compound & space group & system & theory & remark & result \\
\hline
monoclinic zirconium oxide & - & complex of a Nb dopant on a Zr site and an O-site vacancy, charge -2, spin 1/2, on the O site with 4 Zr at a mean 2.21 Å, about C1 symmetry, nucleus: Zr with 6 O at 2.02 to 2.35 Å, 3.13 Å from the atom with the most spin & HSE06 & not checked against measurements; the sign means little, as η is near 1 & quadrupole interaction constant eQV_zz/h for zirconium-91 21.6 MHz; quadrupole asymmetry parameter 0.92 \\
HfZrO4 & Pc & W on Hf's site next to a vacancy of O, polar orthorhombic phase, Hf and Zr in alternate (001) planes, charge +1, spin 1/2, on the O site with 2 Hf and 2 Zr at a mean 2.19 Å, about C1 symmetry, nucleus: Zr with 6 O at 2.03 to 2.34 Å, 3.35 Å from the atom with the most spin & r²SCAN on HSE06 geometries & not checked against measurements; the sign means little, as η is near 1 & quadrupole interaction constant eQV_zz/h for zirconium-91 -27.6 MHz \\